DFT results

PET-OMAD-S (machine-learned potential) run on Li2SiO3 (space group Cmc2_1) finished: bulk modulus B0 = 77 GPa